DFT results

DFT-PBEsol run on HgMg2STe2 (#156) finished: GH = 13.22 GPa, E_VRH = 35.88 GPa, c11 = 64.95 GPa, c12 = 32.50 GPa, c13 = 28.12 GPa